Calculated properties

crystal; symmetry; functional; ΔE_f [eV/atom]
AgKIn2O2; No. 8; PBEsol; -0.9